crystal & space group & case & theory & remark & result \\
\hline
amorphous InGaZnO4 cooled from the melt at 3 K/ps & - & In atom (with a share of the trapped electrons; neighbours O at 2.16, 2.22, 2.24, 2.27 and 2.36 Å; nearest metal Ga at 2.76 Å; 4.39 Å from the defect) at interstitial H (charge -1; as a hydroxyl; nearest metals Zn at 2.3 Å, Zn at 2.5 Å, In at 2.6 Å, In at 2.6 Å and Ga at 3.0 Å) & LAK ΔSCF on r2SCAN geometries & not checked against measurements; a learned potential made the glass; it may ionize in a larger cell; metals trap two of the electrons, and in HSE06 such forms are almost never as stable as charge +1; without the cell's charged background, about 0.2 eV higher per unit of positive charge & indium 3d core-level binding energy minus its mean value in the film without defects -1.07 eV \\
ruthenium (Ru) & P63/mmc & surface step with line direction [0001] on the (10-10) plane, unreconstructed, terrace ending in a close pair of planes, one layer high, from the vicinal (2-1-10) surface with terraces 4.0 Å wide, second lowest-energy edge termination in PBEsol, whose least coordinated atom is Ru with 5 neighbours & r2SCAN+rVV10 on rescaled PBEsol geometries & such dipoles came out smaller than the few measured ones & step dipole per period along the edge (positive values lower the work function) 0.344 D \\
reaction of H2O with InCl2(SbH2)(H2O) in water to give InCl2(OH)(H2O) and SbH3 & - & undissociated molecules at 1 mol/L in pure water, no explicit solvent & ωB97M-V/C-PCM//B3LYP-D4 & checked against only a few measurements & ΔrG(25 °C) 66.0 kJ/mol \\
silanol-terminated SiO2 (α-cristobalite, (101) face) with 4.9 single ≡Si–OH sites per nm² & - & surface O atom (bonded to H and Si, and to Hf of the adsorbate; 0.1 Å above the adsorbate-free surface's top heavy atom) beside the adsorbed product of the step O-Hf(NEtMe)2(OH)* + H2O → O-Hf(NEtMe)(OH)2* + HNEtMe (earlier: Hf(NEtMe)4 binds at O-H and loses NEtMe as HNEtMe, then H2O replaces the grafted group's NEtMe with OH, releasing HNEtMe), coverage 0.61 per nm² & PBEsol ΔSCF on r2SCAN+rVV10 geometries & its lab check passed, but had no case like this; the product may have lower forms & O 1s XPS peak position on a binding-energy scale zeroed at the adsorbate-free surface's vacuum level and calibrated with one measured line 539.37 eV; O 1s CLS relative to the substrate component 1.43 eV \\